Simulation summary

Crystal, Space group, Case, Method, Result, expt.
Cd2TeS, R3m, at 300 K, r2SCAN+rVV10, lattice thermal conductivity 3.5 W/(m K); isotopically pure lattice thermal conductivity 3.6 W/(m K); lattice thermal conductivity in 100 nm grains 2.1 W/(m K); lattice thermal diffusivity 2.6 mm²/s; isochoric heat capacity 1.34 MJ/(m³ K); heat capacity weighted anharmonic linewidth percent of frequency 2.4, -
Zn2TeO5, C2/c, at 600 K, DFT (r2SCAN), lattice thermal conductivity (a) 1.9 W/(m K); lattice thermal conductivity (b) 1.6 W/(m K); lattice thermal conductivity (c) 2.4 W/(m K), -
yttrium chromite, Pnma, evaluated at temperature T = 600 K, r2SCAN+U, lattice thermal conductivity 4.7 W/(m K); isotopically pure lattice thermal conductivity 4.7 W/(m K); lattice thermal conductivity in 100 nm grains 3.5 W/(m K); lattice thermal diffusivity 1.3 mm²/s; isochoric heat capacity 3.50 MJ/(m³ K); heat capacity weighted anharmonic linewidth percent of frequency 3.1, -
barium rhodium oxide Ba3Rh2O9, R-3c, evaluated at temperature T = 300 K, DFT (r2SCAN), lattice thermal conductivity 2.3 W/(m K); isotopically pure lattice thermal conductivity 2.3 W/(m K); lattice thermal conductivity in 100 nm grains 1.8 W/(m K); lattice thermal diffusivity 0.97 mm²/s; isochoric heat capacity 2.34 MJ/(m³ K); heat capacity weighted anharmonic linewidth percent of frequency 2.0, -
calcium ferrite-type MgAl2O4, Pnma, at 300 K, DFT (r2SCAN), lattice thermal conductivity (a) 6.1 W/(m K); lattice thermal conductivity (b) 16 W/(m K); lattice thermal conductivity (c) 6.5 W/(m K), "MgAl2O4 (spinel, Fd-3m): thermal conductivity = 15.1 W/(m K) (ceramic), thermal conductivity = 14.6 W/(m K) (300 K)"
Mg2TiSnO6, R3, at 600 K, DFT (r2SCAN), lattice thermal conductivity 4.9 W/(m K); isotopically pure lattice thermal conductivity 4.9 W/(m K); lattice thermal conductivity in 100 nm grains 3.7 W/(m K); lattice thermal diffusivity 1.4 mm²/s; isochoric heat capacity 3.59 MJ/(m³ K); heat capacity weighted anharmonic linewidth percent of frequency 3.5, -
hexaindium heptasulfide, P21/m, evaluated at temperature T = 300 K, DFT (r2SCAN), lattice thermal conductivity 0.68 W/(m K); isotopically pure lattice thermal conductivity 0.68 W/(m K); lattice thermal conductivity in 100 nm grains 0.64 W/(m K); lattice thermal diffusivity 0.41 mm²/s; isochoric heat capacity 1.66 MJ/(m³ K); heat capacity weighted anharmonic linewidth percent of frequency 6.0, -
MgAlO(PO4), P21/c, evaluated at temperature T = 300 K, DFT (r2SCAN), lattice thermal conductivity 8.1 W/(m K); isotopically pure lattice thermal conductivity 8.1 W/(m K); lattice thermal conductivity in 100 nm grains 5.0 W/(m K); lattice thermal diffusivity 3.7 mm²/s; isochoric heat capacity 2.17 MJ/(m³ K); heat capacity weighted anharmonic linewidth percent of frequency 1.4, -
yttrium(III) selenide, Fddd, evaluated at temperature T = 300 K, r2SCAN+rVV10, lattice thermal conductivity (a) 3.7 W/(m K); lattice thermal conductivity (b) 3.4 W/(m K); lattice thermal conductivity (c) 3.5 W/(m K), -
sodium lanthanum osmium iodide NaLa6OsI12, R-3, evaluated at temperature T = 300 K, r2SCAN+rVV10, lattice thermal conductivity (a) 0.56 W/(m K); lattice thermal conductivity (b) 0.56 W/(m K); lattice thermal conductivity (c) 0.51 W/(m K), -
zinc beryllium selenide ZnBeSe2, Pna21, evaluated at temperature T = 600 K, DFT (r2SCAN), lattice thermal conductivity 6.8 W/(m K); isotopically pure lattice thermal conductivity 7.0 W/(m K); lattice thermal conductivity in 100 nm grains 3.8 W/(m K); lattice thermal diffusivity 3.4 mm²/s; isochoric heat capacity 2.02 MJ/(m³ K); heat capacity weighted anharmonic linewidth percent of frequency 1.7, -
Ba2As2O5, P21/c, evaluated at temperature T = 300 K, DFT (r2SCAN), lattice thermal conductivity (a) 1.6 W/(m K); lattice thermal conductivity (b) 1.3 W/(m K); lattice thermal conductivity (c) 1.1 W/(m K), -
calcium peroxide, C2/c, evaluated at temperature T = 300 K, DFT (r2SCAN), lattice thermal conductivity 11 W/(m K); isotopically pure lattice thermal conductivity 11 W/(m K); lattice thermal conductivity in 100 nm grains 8.6 W/(m K); lattice thermal diffusivity 4.3 mm²/s; isochoric heat capacity 2.62 MJ/(m³ K); heat capacity weighted anharmonic linewidth percent of frequency 1.3, -
FeSi-type ruthenium monosilicide, P213, evaluated at temperature T = 600 K, DFT (r2SCAN), lattice thermal conductivity 7.6 W/(m K); isotopically pure lattice thermal conductivity 7.7 W/(m K); lattice thermal conductivity in 100 nm grains 5.4 W/(m K); lattice thermal diffusivity 2.5 mm²/s; isochoric heat capacity 3.06 MJ/(m³ K); heat capacity weighted anharmonic linewidth percent of frequency 1.5, -
Gd2HfO5, Cmcm, at 300 K, DFT (r2SCAN), lattice thermal conductivity 9.1 W/(m K); isotopically pure lattice thermal conductivity 9.2 W/(m K); lattice thermal conductivity in 100 nm grains 5.7 W/(m K); lattice thermal diffusivity 4.4 mm²/s; isochoric heat capacity 2.09 MJ/(m³ K); heat capacity weighted anharmonic linewidth percent of frequency 1.9, -
magnesium chromium nitride MgCrN2, P63/mmc, evaluated at temperature T = 300 K, DFT (r2SCAN), lattice thermal conductivity 53 W/(m K); isotopically pure lattice thermal conductivity 59 W/(m K); lattice thermal conductivity in 100 nm grains 31 W/(m K); lattice thermal diffusivity 17 mm²/s; isochoric heat capacity 3.15 MJ/(m³ K); heat capacity weighted anharmonic linewidth percent of frequency 0.41, -